Calculated properties

| Formula | Space group | Case | Theory | Remark | Result |
|---|---|---|---|---|---|
| the aqueous cleavage of the Ge-O bond of GeCl3-OGeH3 (a cluster model of GeO2) by HF with H3O⁺ | - | 3 further explicit waters, etchant at 1 mol/L, its parts already together, associative path | LC-ωPBE-D3(BJ)/SMD//B3LYP-D4 | this method missed its lab check | Gibbs energy of the reactant complex relative to the separated reactants (25 °C) 35.2 kJ/mol; Gibbs energy of the first transition state relative to the separated reactants (Ge-F forms and H transfer, 25 °C) 53.7 kJ/mol; Gibbs energy of the first intermediate relative to the separated reactants (adduct, 25 °C) 39.7 kJ/mol; Gibbs energy of the second intermediate relative to the separated reactants (adduct, 25 °C) 36.0 kJ/mol; Gibbs energy of the third transition state relative to the separated reactants (Ge-O forms and H transfer, 25 °C) 45.3 kJ/mol; Gibbs energy of the third intermediate relative to the separated reactants (adduct, 25 °C) 40.3 kJ/mol |
| amorphous In-Zn oxide (In:Zn = 1:1) | - | Zn atom (bonded to 4 O; to 5 O without the defect; 2.28 Å from the defect) at an O vacancy holding two H (charge +2; as one H on metal and a hydroxyl; the missing O was bonded to 3 In and 1 Zn; nearest metals Zn at 1.9 Å, In at 2.2 Å, In at 2.2 Å, In at 2.7 Å and Zn at 3.3 Å) | r2SCAN | not checked against measurements; a learned potential made the glass; the structure isn't a minimum in HSE06; without the cell's charged background, about 0.2 eV higher per unit of positive charge; with the core hole its sign may differ | initial-state Zn 1s binding-energy shift (relative to its element's mean in the defect-free film) 0.12 eV; initial-state Zn 1s binding-energy shift (relative to the same atom without the defect) 0.40 eV |
| tetragonal (P42/nmc) ZrO$_{2}$ co-doped with 6.25 at.% Al and 6.25 at.% V (cation basis) | - | cell and ions relaxed to zero stress, single Zr$_{28}$Al$_{2}$V$_{2}$O$_{64}$ SQS cell | PBEsol | the same calculation in r2SCAN+rVV10 missed its lab check; the tetragonal cell is distorted, and is tetragonal only on average | mean static permittivity (at fixed strain) 33.4; lowest principal static permittivity (at fixed strain) 21.0; middle principal static permittivity (at fixed strain) 37.9; highest principal static permittivity (at fixed strain) 41.3 |
| gas-phase dissociative attachment (e + In(OH) → OH + In⁻) | - | - | ωB97M-V//ωB97X-D3(BJ) | not checked against measurements; an atom's spin-orbit lowering may be too small | thermochemical threshold energy at 0 K 3.76 eV |
| AlN(10$\bar{1}$0) facet whose top Al atoms each carry one NH$_{2}$ and whose top N atoms each carry one H | - | etch step *Al + *NH2 + HF(g) + H2O(g) → *Al-F + H2O(g) + NH3(g) (HF turning NH2 into NH3, with H2O as the proton's relay), 0.93 nm² surface cell | r2SCAN+rVV10 | not checked against measurements | activation barrier (from an intermediate) 0.32 eV; transition-state energy (relative to the separated reactants) -1.33 eV; reverse barrier (from the adsorbed products) 0.31 eV |
| wurtzite zinc(II) oxide | - | N incorporated on the O sublattice adjacent to an O vacancy defect, charge 0, spin 1/2, about Cs symmetry, nucleus: Zn with 3 O at 1.93 to 1.98 Å, 3.37 Å from the atom with the most spin | r2SCAN on HSE06 geometries | this charge is never the stable one; the isotropic part lacks core polarization | isotropic ⁶⁷Zn hyperfine coupling a 55.5 MHz; axial ⁶⁷Zn hyperfine coupling b (A∥ = a + 2b) 4.55 MHz |
| (111)Si/SiO$_{2}$ structure | - | O atom (bonded to 2 Si at 1.63 to 1.67 Å with an angle of 138°; 3.7 Å from the defect's centre; 0.8 Å into the amorphous SiO2 from the interface) at a Si dangling bond (backed by three Si, a centre of the Pb family) (charge -1; 0.4 Å into the Si from the interface) in a stack | HSE06 | one small model of the interface | intrinsic-atomic-orbital (IAO) charge of O (ground state) -0.90 e |
| amorphous Al$_{2}$O$_{3}$ bearing 7.2 fluorine atoms per square nanometer | - | O atom (bonded to O and Al of the surface) of adsorbed atomic O, coverage = 0.90/nm2 | HSE06 ΔSCF on r2SCAN+rVV10 geometries | its lab check passed, but had no case like this; one small patch, and a learned potential made the glass; the surface is metastable, as it has a lower form; a bond of the surface opens; less sure, as electrons probably drifted into a level that the hole pulls down | core-level O 1s binding energy (from the vacuum level of the adsorbate-free surface, calibrated to one measured line) 538.89 eV; core-level O 1s binding-energy shift (relative to the substrate's own line) 1.18 eV |
| the reaction SiI4* → SiI3* + I* on Ni/Si-terminated NiSi(111) | - | - | RPBE//rev-vdW-DF2 | the saddle is mainly another motion than the bond's breaking | energy of the transition state relative to the gas-phase reactant 0.37 eV |
| electron-induced dipolar dissociation of gaseous TaCl$_{3}$(NH$_{2}$) into Cl⁻ and TaCl$_{2}$(NH$_{2}$)⁺ | - | - | B2GP-PLYP-D3(BJ)//ωB97X-D3(BJ) | not checked against measurements | thermochemical threshold energy at 0 K 7.83 eV |
| gas-phase reaction MoH6 → MoH5 + H | - | - | a collision-limit estimate on ωB97M-V//PBE0-D3(BJ) | not checked against measurements | log10 of an upper bound on the high-pressure rate constant in s⁻¹ (200 °C) -10.6; log10 of an upper bound on the high-pressure rate constant in s⁻¹ (300 °C) -5.6; log10 of an upper bound on the high-pressure rate constant in s⁻¹ (400 °C) -2.2 |
| clean, flat fcc Al(111) surface | - | smallest surface unit cell | r2SCAN | - | relaxation of the top interlayer spacing (negative if it contracts) 0.9 % |
| m-HfO$_{2}$($\bar{1}$11) fluorinated to 18.3 F per nm² | - | ligand transfer F* + SiCl4 → Cl* + SiFCl3, which hands Cl to a top Hf atom (originally bonded to 5 F and 3 O; already with 1 Cl in place of as many F), 1.31 nm² surface cell | transition-state theory on rev-vdW-DF2//r2SCAN+rVV10 | r2SCAN+rVV10 missed its lab check on barriers; a higher saddle may lie on the way; the products lie above the transition state; the starting surface has a lower form; the surface is metastable, as it has a lower form | log10 of the rate of crossing the barrier in s⁻¹ (from the gas at 1 Torr, per free site, 150 °C) -12.5; log10 of the rate of crossing the barrier in s⁻¹ (from the gas at 1 Torr, per free site, 250 °C) -10.0; log10 of the rate of crossing the barrier in s⁻¹ (from the gas at 1 Torr, per free site, 350 °C) -8.4; log10 of the rate constant of crossing the barrier in s⁻¹ (from the adsorbed state, 150 °C) -5.1; log10 of the rate constant of crossing the barrier in s⁻¹ (from the adsorbed state, 250 °C) -2.0; log10 of the rate constant of crossing the barrier in s⁻¹ (from the adsorbed state, 350 °C) 0.0 |
| Ge(OH)$_{4}$ + C$_{2}$H$_{4}$O$_{2}$ = Ge(C$_{2}$H$_{3}$O$_{2}$)(OH)$_{3}$(H$_{2}$O) (aqueous) | - | ligand, in any protonation state: acetate | ωB97M-V/SMD//B3LYP-D4 with 12 explicit outer waters | not checked against measurements, and ωB97M-V/SMD's mean absolute error on binding constants is 1.8 log units | log10 of the equilibrium constant at 25 °C -1.1; standard Gibbs energy of reaction at 25 °C 6.4 kJ/mol |
| amorphous InGaZnO_x (In/Ga/Zn molar ratio 3/1/1) | - | In atom (neighbours O at 2.06, 2.07, 2.12, 2.12 and 2.40 Å; nearest metal Ga at 3.17 Å; 3.98 Å from the defect) at an O vacancy holding one H (charge 0; as H on metal; the missing O was bonded to 3 In and 1 Ga; nearest metals Ga at 1.6 Å, In at 2.3 Å, In at 2.5 Å, In at 3.6 Å and Ga at 3.8 Å) | r2SCAN | a learned potential made the glass; it may ionize in a larger cell; this form is never the stable one in HSE06 | net s spin on the atom (in its PAW sphere) 0.005 electrons; net p spin on the atom (in its PAW sphere) 0.003 electrons; net d spin on the atom (in its PAW sphere) 0.000 electrons |
| polar orthorhombic HfO$_{2}$ with Ti substituting for 12.5% of the cations | - | no applied stress, one quasirandom Hf$_{28}$Ti$_{4}$O$_{64}$ supercell, single-domain homogeneous reversal, Pbcm-mediated, O crossing from one side of the cation planes to the other | PBEsol | the same calculation in r2SCAN+rVV10 missed its lab check; real films switch at far lower fields | intrinsic coercive field from the path's steepest slope (forward) 15.9 MV/cm; intrinsic coercive field from the path's steepest slope (backward) 15.7 MV/cm |
| clean Ru(0001) surface | - | HfI4 adsorbed on a full inhibitor layer of acetic acid (bound by AcOH → C2H3O2* + ½ H2; 7.6 per nm²), 1.57 nm² supercell | transition-state theory on optB88-vdW//r2SCAN+rVV10 | not checked against measurements; with estimated vibrations | log10 of the rate constant of molecular desorption in s⁻¹ (150 °C) 11.7; log10 of the rate constant of molecular desorption in s⁻¹ (250 °C) 12.9 |
| the gas-phase reaction AsMe2(OH) → AsMe2 + OH | - | - | a collision-limit estimate on ωB97M-V//PBE0-D3(BJ) | not checked against measurements | log10 of an upper bound on the high-pressure rate constant in s⁻¹ (200 °C) -20.8; log10 of an upper bound on the high-pressure rate constant in s⁻¹ (300 °C) -14.1; log10 of an upper bound on the high-pressure rate constant in s⁻¹ (400 °C) -9.4 |
| α-cristobalite SiO$_{2}$(101) with single silanols (one OH per surface Si) at 4.9 per nm² | - | reaction O-Hf(C5H5)(NMe2)2* + NH2 → O-Hf(C5H5)(NMe2)(NMeCH2)* + NH3 (hydrogen abstraction by a radical; following O-H* + HfCp(NMe2)3 → O-Hf(C5H5)(NMe2)2* + HNMe2; the grafted Hf is bonded to one O of the surface), 1.63 nm² surface cell | r2SCAN+rVV10 | - | N-H distance at the transition state (a bond that the reaction forms) 1.48 Å; C-H distance at the transition state (a bond that the reaction breaks) 1.21 Å; lower bound on the transition state's imaginary frequency 538 cm-1 |
| bare Rh(111) | - | surface Rh atom (bonded to 9 Rh, and to S of the adsorbate; 0.1 Å above the adsorbate-free surface's top heavy atom) beside reacted thiophene (rearranged), coverage 1.01 per nm² | RPBE ΔSCF on r2SCAN+rVV10 geometries | its lab check passed, but had no case like this; other products may be lower | core-level Rh 3d5/2 binding energy (from the Fermi level, calibrated to one measured line) 307.11 eV; core-level Rh 3d5/2 binding-energy shift (relative to the substrate's own line) -0.11 eV |
| B in place of one W atom 4.6 Å below the W(100) surface | - | B relaxes off the site | RPBE on rescaled rev-vdW-DF2 geometries | the same calculation in rev-vdW-DF2 missed its lab check on pure metals | substitution energy (B taken from gaseous BH3 minus 3/2 H2, W returned to solid W) 2.11 eV |
| Si dangling bond with three Si back-bonds in the near-interface region of Si(001) covered by HfO$_{2}$ | - | 0.7 Å into the Si from interface 2, the lower (001) face of Si against HfO2, total charge +1, reaction: Si-H → bare Si + H in a nearby bond | HISS | one path at one site in one model; a carrier stays in the bands, so the reacting atoms have another charge; the same calculation in HSE06 missed its lab check | forward barrier 2.14 eV |
| amorphous In-Ga-Zn oxide (In:Ga:Zn = 1:2:1) | - | O atom (bonded to 2 In and 1 Zn; 3.05 Å from the defect) at an O vacancy (charge +2; the missing O was bonded to 1 Ga and 3 Zn; nearest metals Zn at 2.2 Å, Zn at 2.4 Å, Ga at 2.7 Å, Zn at 2.9 Å and In at 3.5 Å) | LAK on r2SCAN geometries | such values missed their lab check; a learned potential made the glass | quadrupole coupling C_Q of ¹⁷O 5.20 MHz |
| Pca21-phase HfO$_{2}$ doped with 6.25% Y and 3.12% Si (cation-site basis) and containing 1.56% compensating O vacancies (O-site basis) | - | cell and ions relaxed to zero stress, single Hf$_{29}$Y$_{2}$SiO$_{63}$ SQS cell | PBEsol | not checked against measurements | lattice constant a 5.235 Å; lattice constant b 5.035 Å; lattice constant c 5.065 Å |
| Sr2Au6Ga3 | R-3c | r2SCAN structure | HSE06 + Boltzmann transport with a constant mean free path | the same calculation in r2SCAN missed its lab check | ordinary weak-field Hall coefficient at 295 K (negative if electron-like) (field along a) -11.3 ×10⁻¹⁰ m³/C; ordinary weak-field Hall coefficient at 295 K (negative if electron-like) (field along c) -6.17 ×10⁻¹⁰ m³/C; ordinary weak-field Hall coefficient at 295 K (negative if electron-like) (averaged over directions) -9.59 ×10⁻¹⁰ m³/C |
| first intermediate in the aqueous cleavage of the Si-F bond of SiH2(SiH3)-F (a cluster model of silicon after a halogen's etch) by water | - | 3 further explicit waters, in pure water, associative path; at this point: adduct | ωB97M-V/SMD//B3LYP-D4 | - | Si-F Wiberg bond order (bond to the leaving group) 0.50; intrinsic atomic orbital charge on the central Si 0.90 e; intrinsic atomic orbital charge on the leaving F -0.65 e; Si-O Wiberg bond order (new bond) 0.23 |
| Hf5NiSn3 | P63/mcm | r2SCAN structure | PBEsol + Boltzmann transport with a constant mean free path | the same calculation in r2SCAN missed its lab check; so anisotropic that a polycrystal's value can lie far from the mean | apparent carrier density from the size of the mean Hall coefficient at 295 K 30.8 ×10²² cm⁻³; Hall mobility at 295 K per nm of mean free path 0.121 cm²/(V s) |
| amorphous Al2O3 on amorphous Si3N4 | - | Al atom (bonded to 5 O at 1.80 to 1.91 Å; 5.3 Å into the amorphous Al2O3 from the interface) in a stack | HSE06 | one small model of the interface | intrinsic-atomic-orbital (IAO) charge of Al (ground state) 1.33 e |
| bond breaking in a free SiF molecule to give neutral Si and F atoms | - | - | PBE0-D3(BJ)//ωB97X-D3(BJ) | not checked against measurements | bond dissociation energy at 0 K 5.94 eV |
| chd adsorbed on Ir(111) | - | chd: 1,3-cyclohexadiene | RPBE//rev-vdW-DF2 | the same calculation in rev-vdW-DF2 missed its lab check on binding energies | harmonic free energy of adsorption at 10 Pa (200 °C) 0.61 eV; harmonic free energy of adsorption at 10 Pa (300 °C) 0.91 eV; harmonic free energy of adsorption at 10 Pa (400 °C) 1.20 eV |
| diamond cubic Si | Fd-3m | C on Si's site next to interstitial N, charge 0, C1 symmetry, local vibrational mode: the 5th highest of 5 | r2SCAN | - | harmonic wavenumber 591 cm-1; harmonic wavenumber (¹³C in place of ¹²C at the defect's C) 574 cm-1; harmonic wavenumber (³⁰Si in place of ²⁸Si at a Si 2.00 Å from the defect's C) 589 cm-1 |
| an isolated pair of neutral Ar and Re atoms | - | lowest electronic state found, positive if the Re end is positive | scalar-relativistic r2SCAN | - | dipole moment (2.2 Å apart) -3.19 D; dipole moment (2.4 Å apart) -2.69 D; dipole moment (2.6 Å apart) -2.17 D; dipole moment (2.8 Å apart) -1.69 D; dipole moment (3 Å apart) -1.27 D; dipole moment (3.25 Å apart) -0.86 D |